Crystal	Case	Theory	Remark	Result
the reaction Ru(C2H5)Cp(CO)2* → Ru(C2H5)Cp(CO)* + CO* on Ru(10-15) precovered with 8.9 CO per nm²	1.69 nm² cell	harmonic transition-state theory on optB88-vdW//rev-vdW-DF2	the same calculation in rev-vdW-DF2 missed its lab check on clean surfaces' barriers; any barrier to entering the layer is left out; may be too fast, as any rise to the separated fragments isn't counted	log10 of the probability of reaction per impinging gas molecule at 300 °C, provided the layer does not block it 0.0
transfer of a N(CH3)2 ligand from adsorbed Al(N(CH3)2)2(Cp) to the Al-terminated NiAl(100) surface, leaving Al(N(CH3)2)(Cp)*	-	harmonic transition-state theory on RPBE//rev-vdW-DF2	-	log10 γ at 300 °C, γ = reaction probability per gas-surface collision 0.0
Ir(acac)(CO)2* = Ir(acac)(CO)* + CO* on Al-covered Ir(211), 4.4 Al per nm²	1.82 nm² cell, acac: acetylacetonate	harmonic transition-state theory on rev-vdW-DF2	this method missed its lab check on clean surfaces' barriers; only an estimate, as no saddle converged; may be too fast, as any rise to the separated fragments isn't counted	log10 γ at 300 °C, γ = reaction probability per gas-surface collision 0.0
reaction AlH3(N(CH3)3)* → AlH2(N(CH3)3)* + H* on Al/Sc-terminated Al3Sc(111) precovered with 2.5 Me-amd per nm²	2.03 nm² cell, Me-amd: N,N'-dimethylacetamidinate	harmonic transition-state theory on r2SCAN+rVV10//rev-vdW-DF2	the same calculation in rev-vdW-DF2 missed its lab check on clean surfaces' barriers; the layer rearranges into a higher form than its reference, and a lower one may exist; may be too fast, as any rise to the separated fragments isn't counted	log10 of the probability of reaction per impinging gas molecule at 300 °C, provided the layer does not block it 0.0
the reaction MoH2(EtCp)2* → MoH2(cyclo[C(CHCH3)CHCHCHCH])(EtCp)* + H* on Mo(110) precovered with 9.1 O per nm²	1.75 nm² cell	harmonic transition-state theory on optB88-vdW//rev-vdW-DF2	the same calculation in rev-vdW-DF2 missed its lab check on clean surfaces' barriers; may be too fast, as any rise to the separated fragments isn't counted	log10 of the probability of reaction per impinging gas molecule at 300 °C, provided the layer does not block it 0.0
reaction Ru(C6H6)(chd)* → Ru(cyclo[CH2CHCHCHCHCH])(C6H6)* + H* on Al-terminated RuAl(100) precovered with 22.3 Ru per nm²	1.61 nm² cell, chd: 1,3-cyclohexadiene	harmonic transition-state theory on r2SCAN+rVV10//rev-vdW-DF2	the same calculation in rev-vdW-DF2 missed its lab check on clean surfaces' barriers; the barrier may be far too high, as the path may not begin at the reactant's lowest pose; the saddle has no imaginary mode on a rigid slab; the program warned about an electronic state; the search may have missed a lower arrangement of the layer; DFT didn't follow the whole path; may be too fast, as any rise to the separated fragments isn't counted	log10 γ at 300 °C, γ = reaction probability per gas-surface collision 0.0
hydrogen loss from adsorbed CH3OH (CH3OH* → CH2OH* + H*) on the Rh(211) slab carrying 1.7 preadsorbed C5H4Me groups per nm²	slab cell with a surface area of 1.78 nm²	harmonic transition-state theory on rev-vdW-DF2	this method missed its lab check on clean surfaces' barriers; the layer has a lower arrangement that the search missed; any barrier to entering the layer is left out	log10 of the probability of reaction per impinging gas molecule at 300 °C, provided the layer does not block it -1.1
WBr5(ads) → WBr4(ads) + Br(ads) on Si-terminated tetragonal WSi2(112), CH3-precovered at 4.8 nm⁻²	slab cell with a surface area of 1.24 nm²	harmonic transition-state theory on rev-vdW-DF2	this method missed its lab check on clean surfaces' barriers; the surface itself rearranges; the layer rearranges into a higher form than its reference, and a lower one may exist; any barrier to entering the layer is left out; may be too fast, as any rise to the separated fragments isn't counted	log10 of the probability of reaction per impinging gas molecule at 300 °C, provided the layer does not block it -3.1
elementary step CuCl* → Cu* + Cl* on the Al-terminated θ-CuAl2(001) surface pre-covered with 5.5 Cu per nm²	slab cell with a surface area of 1.46 nm²	harmonic transition-state theory on RPBE//rev-vdW-DF2	the layer has a lower arrangement that the search missed; the surface itself rearranges; the layer rearranges into a lower form than its reference; a lower path, on which other bonds change too, may exist	log10 γ at 300 °C, γ = reaction probability per gas-surface collision 0.0
Si2Cl6* → 2 SiCl3* step on the Si-terminated NiSi2(111) surface at a precoverage of 5.2 CH2CHCH2 per nm²	slab cell with a surface area of 1.15 nm²	harmonic transition-state theory on r2SCAN+rVV10//rev-vdW-DF2	the same calculation in rev-vdW-DF2 missed its lab check on clean surfaces' barriers; the layer has a lower arrangement that the search missed; the barrier may be too high, as the path starts above the reactants' lowest state; the surface itself rearranges; the layer rearranges into a higher form than its reference, and a lower one may exist; the search may have missed a lower arrangement of the layer; the barrier may be too low, as DFT didn't follow the whole path; may be too fast, as any rise to the separated fragments isn't counted	log10 of the probability of reaction per impinging gas molecule at 300 °C, provided the layer does not block it -58.1
the reaction Ni(iPr-amd)2* → Ni(CH3CH(CH3)NC(CH2)NCH(CH3)CH3)(iPr-amd)* + H* on Ni/Si-terminated NiSi(111) precovered with 3.9 CH3 per nm²	1.54 nm² cell, iPr-amd: N,N'-diisopropylacetamidinate	harmonic transition-state theory on RPBE//rev-vdW-DF2	the surface itself rearranges; the layer rearranges into a higher form than its reference, and a lower one may exist; may be too fast, as any rise to the separated fragments isn't counted	log10 of the probability of reaction per impinging gas molecule at 300 °C, provided the layer does not block it -55.3
IrF6* ⟶ IrF5* + F* on a 7.6 nm⁻² I-precovered, Si-terminated IrSi(011) surface (b < a < c)	slab cell with a surface area of 1.57 nm²	harmonic transition-state theory on RPBE//rev-vdW-DF2	the layer rearranges into a higher form than its reference, and a lower one may exist; any barrier to entering the layer is left out; may be too fast, as any rise to the separated fragments isn't counted	log10 of the probability of reaction per impinging gas molecule at 300 °C, provided the layer does not block it -1.3